DD-RSH-CAM gives neutral V_Rb in cubic Rb2MgCdF6 (Fm-3m, #225) (30-atom simulation cell) a net spin magnetisation per cell of 1 μB. mBEEF gives rhombohedral Zr2NiIr3 (R-3m, #166) (remark: doubtful: the cell and its end members may not have kept one structure) a mixing enthalpy with respect to Fd-3m ZrNi2 and Fd-3m ZrIr2 of -67.81 meV per atom. DFT-LDA predicts that neutral Al_Sc in hexagonal Sc2Zn3Al (P6_3/mmc, #194) (36-atom simulation cell) has an average DOS within approximately ±0.4 eV of the Fermi level of 0.736 states/eV per atom. DFT (PBEsol) gives orthorhombic HfZrCuSi4(001) (Cmcm, #63) (9.1 Å thick film) a work function of 4.41 eV. r2SCAN meta-GGA predicts that tetragonal ZrPS(100) (P4/nmm, #129) (7.1 Å thick film) has an E_vac − E_CBM of 4.56 eV. DFT (PBEsol) gives a neutral Te vacancy (next to 2 Hf and 1 Zr) in a sheet of HfZrS2Te2 (36-atom cell, from the pure elements) a ΔEf of 1.98 eV. PBEsol+D3(BJ) gives tetragonal BeHgS2 (I-42d, #122) a harmonic mean of the directional hole effective masses of 0.468 m_0. N12-SX gives orthorhombic Pb5S4Te(100) (Immm, #71) (8.5 Å thick film) an ionization energy of 4.31 eV. r2SCAN meta-GGA predicts that In_Zn (site 3 of 3) in orthorhombic Sr2Pd4Zn5 (Fmmm, #69) (1 out of 15) has an energy of substitution of 0.09 eV. DFT (PBEsol) gives triclinic V3W3Mo (P-1, #2) an E_form of -0.09 eV per atom. DD-r2SCANH gives Ge_As in monoclinic Cd3AsI3 (Pm, #6) (1 out of 4) a calculated HOMO-LUMO energy gap ΔEHL of 0.978 eV, a net spin magnetisation per cell of 1 μB and a highest spin moment of any atom of 0.245 μB. DFT-LDA gives a neutral S vacancy (next to 4 Pb and 2 Sn) in PbCdSn2S4 (Pm) (32-atom cell, from the pure elements) (remark: doubtful: it includes the strain energy of another functional's geometry) a ΔEf of 2.29 eV.